According to r²SCAN, an In atom (bonded to 6 O; 2.25 Å from the defect) at an O vacancy holding one H (charge +1; as H on metal; the missing O was bonded to 4 In; nearest metals In at 1.9 Å, In at 2.2 Å, In at 2.2 Å, In at 2.7 Å and In at 3.4 Å) in amorphous In2O3 (remark: such values missed their lab check, which had only other elements; a learned potential made the glass) has a quadrupole coupling C_Q of ¹¹⁵In of 199 MHz and a field-gradient asymmetry η of 0.43.
According to r²SCAN, an In atom (with a share of the trapped electrons; neighbours O at 2.14, 2.18 and 2.23 Å; nearest metal Ga at 2.65 Å; 2.83 Å from the defect) at interstitial H (charge -1; as a hydroxyl; nearest metals Zn at 2.6 Å, Zn at 2.6 Å, Zn at 2.6 Å, Ga at 2.7 Å and Zn at 2.7 Å) in amorphous In-Ga-Zn-O (In:Ga:Zn = 1:3:6) (remark: such values missed their lab check, which had only other elements; a learned potential made the glass; metals trap two of the electrons, and in HSE06 such forms are almost never as stable as charge +1; includes a lasting rearrangement of the glass) has a quadrupole coupling C_Q of ¹¹⁵In of 297 MHz and a field-gradient asymmetry η of 0.77.
At the r²SCAN level, an In atom (bonded to 5 O; 3.63 Å from the defect) at interstitial H (charge +1; as a hydroxyl; nearest metals Ga at 2.5 Å, In at 2.6 Å, Ga at 2.6 Å, In at 2.7 Å and In at 2.8 Å) in amorphous In-Ga-Zn-O (In:Ga:Zn = 3:2:1) (remark: such values missed their lab check, which had only other elements; a learned potential made the glass) shows a quadrupole coupling C_Q of ¹¹⁵In of 298 MHz and a field-gradient asymmetry η of 0.45.
According to HSE06 on r2SCAN geometries, an In atom (bonded to 4 O; to 5 O without the defect; 2.74 Å from the defect) at an O vacancy (charge +2; the missing O was bonded to 2 In, 1 Ga and 1 Zn; nearest metals Zn at 2.3 Å, In at 2.5 Å, In at 2.7 Å, Ga at 2.9 Å and In at 3.1 Å) in amorphous In-Ga-Zn-O (In:Ga:Zn = 3:1:1) (remark: such values missed their lab check, which had only other elements; a learned potential made the glass) has a quadrupole coupling C_Q of ¹¹⁵In of -340 MHz.
At the LAK on r2SCAN geometries level, an In atom (bonded to 5 O at 2.04 to 2.44 Å) in amorphous In-Ga-Zn-O (In:Ga:Zn = 1:4:1) (no defects, quench #6) (remark: such values missed their lab check, which had only other elements; a learned potential made the glass) shows a quadrupole coupling C_Q of ¹¹⁵In of -280 MHz.
According to HSE06 on r2SCAN geometries, an In atom (bonded to 6 O; 3.66 Å from the defect) at interstitial H (charge -1; as a hydroxyl; nearest metals Ga at 2.5 Å, In at 2.7 Å, In at 2.8 Å, In at 3.0 Å and Ga at 3.0 Å) in amorphous In-Ga-Zn-O (In:Ga:Zn = 2:3:1) (remark: such values missed their lab check, which had only other elements; a learned potential made the glass; it may ionize in a larger cell; metals trap two of the electrons, and in HSE06 such forms are almost never as stable as charge +1) has a quadrupole coupling C_Q of ¹¹⁵In of -166 MHz.
At the HSE06 on r2SCAN geometries level, an In atom (neighbours O at 2.16, 2.19, 2.19 and 2.20 Å; H at 1.82 Å; nearest metal Ga at 3.37 Å; 1.82 Å from the defect) at interstitial H (charge -1; as H on metal; nearest metals In at 1.8 Å, Zn at 2.2 Å, In at 2.8 Å, In at 3.2 Å and In at 3.2 Å) in amorphous In-Ga-Zn-O (In:Ga:Zn = 10:1:1) (remark: such values missed their lab check, which had only other elements; a learned potential made the glass; usually not the lowest form at this charge; includes a lasting rearrangement of the glass; the sign means little, as η is near 1) shows a quadrupole coupling C_Q of ¹¹⁵In of -278 MHz and a field-gradient asymmetry η of 0.90.
At the HSE06 on r2SCAN geometries level, an In atom (bonded to 6 O; 3.51 Å from the defect) at an O vacancy (charge +2; the missing O was bonded to 2 In and 1 Ga; nearest metals In at 2.2 Å, In at 2.2 Å, Ga at 2.9 Å, In at 3.1 Å and Ga at 3.2 Å) in amorphous In-Ga oxide (In:Ga = 2:1) (remark: such values missed their lab check, which had only other elements; a learned potential made the glass) shows a quadrupole coupling C_Q of ¹¹⁵In of 157 MHz.
At the HSE06 on r2SCAN geometries level, an In atom (bonded to 4 O and 1 H; to 5 O without the defect; 1.83 Å from the defect) at an O vacancy holding one H (charge -1; as H on metal; the missing O was bonded to 2 In and 2 Zn; nearest metals Zn at 1.8 Å, In at 1.9 Å, In at 1.9 Å, Zn at 2.5 Å and Zn at 3.1 Å) in amorphous In-Ga-Zn-O (In:Ga:Zn = 5:1:6) (remark: such values missed their lab check, which had only other elements; a learned potential made the glass; the structure isn't a minimum in HSE06; metals trap two of the electrons, and in HSE06 such forms are almost never as stable as charge +1) shows a quadrupole coupling C_Q of ¹¹⁵In of -263 MHz.
According to r²SCAN, an In atom (neighbours O at 2.07, 2.09, 2.15, 2.17 and 2.24 Å; nearest metal Ga at 3.14 Å; 3.64 Å from the defect) at an O vacancy (charge +2; the missing O was bonded to 2 Ga and 1 Zn; nearest metals Ga at 1.8 Å, Zn at 1.9 Å, Ga at 2.7 Å, Ga at 2.7 Å and Ga at 3.4 Å) in amorphous In-Ga-Zn-O (In:Ga:Zn = 2:1:1) (remark: such values missed their lab check, which had only other elements; a learned potential made the glass) has a quadrupole coupling C_Q of ¹¹⁵In of -162 MHz and a field-gradient asymmetry η of 0.60.
At the r2SCAN with semicore states level, an In atom (bonded to 5 O at 2.08 to 2.33 Å) in amorphous ternary oxide containing indium and zinc in a mole ratio of 2 to 1 (no defects, quench #4) (remark: such values missed their lab check, which had only other elements; a learned potential made the glass; the sign means little, as η is near 1) shows a quadrupole coupling C_Q of ¹¹⁵In of 166 MHz.
According to LAK on r2SCAN geometries, an In atom (bonded to 6 O at 2.13 to 2.27 Å) in amorphous ternary oxide containing indium and zinc in a mole ratio of 1 to 1 (no defects, quench #6) (remark: such values missed their lab check, which had only other elements; a learned potential made the glass) has a quadrupole coupling C_Q of ¹¹⁵In of -80 MHz.
According to LAK on r2SCAN geometries, an In atom (with a share of the trapped electrons; neighbours O at 2.21, 2.23, 2.27 and 2.42 Å; nearest metal Zn at 2.75 Å; 1.99 Å from the defect) at an O vacancy holding one H (charge -1; as H on metal; the missing O was bonded to 1 In and 3 Zn; nearest metals Zn at 1.3 Å, In at 2.0 Å, Zn at 2.1 Å, Zn at 2.3 Å and Zn at 3.1 Å) in amorphous ternary oxide containing indium and zinc in a mole ratio of 1 to 3 (remark: such values missed their lab check, which had only other elements; a learned potential made the glass; it may ionize in a larger cell; metals trap two of the electrons, and in HSE06 such forms are almost never as stable as charge +1) has a quadrupole coupling C_Q of ¹¹⁵In of -254 MHz and a field-gradient asymmetry η of 0.80.
According to LAK on r2SCAN geometries, an In atom (bonded to 5 O at 2.06 to 2.16 Å) (the lower in coupling of 2 such) in amorphous ternary oxide containing indium and gallium in a mole ratio of 3 to 1 (no defects, quench #7) (remark: such values missed their lab check, which had only other elements; a learned potential made the glass) has a quadrupole coupling C_Q of ¹¹⁵In of 178 MHz.
At the LAK on r2SCAN geometries level, an In atom (with a share of the trapped electrons; neighbours O at 2.07, 2.21, 2.34 and 2.47 Å; nearest metal In at 2.72 Å; 2.84 Å from the defect) at interstitial H (charge -1; as a hydroxyl; nearest metals Ga at 2.3 Å, Zn at 2.6 Å, Ga at 2.6 Å, In at 2.8 Å and In at 2.8 Å) in amorphous In-Ga-Zn-O (In:Ga:Zn = 2:1:3) (remark: such values missed their lab check, which had only other elements; a learned potential made the glass; metals trap two of the electrons, and in HSE06 such forms are almost never as stable as charge +1; includes a lasting rearrangement of the glass; the sign means little, as η is near 1) shows a quadrupole coupling C_Q of ¹¹⁵In of -337 MHz and a field-gradient asymmetry η of 0.90.
According to HSE06 on r2SCAN geometries, an In atom (bonded to 4 O and 1 H; to 5 O without the defect; 2.04 Å from the defect) at an O vacancy holding two H (charge 0; as two H on metals; the missing O was bonded to 4 In; nearest metals In at 2.1 Å, In at 2.2 Å, In at 2.3 Å, In at 2.4 Å and Ga at 3.2 Å) in amorphous In-Ga-Zn-O (In:Ga:Zn = 4:1:1) (remark: such values missed their lab check, which had only other elements; a learned potential made the glass; the sign means little, as η is near 1) has a quadrupole coupling C_Q of ¹¹⁵In of 146 MHz.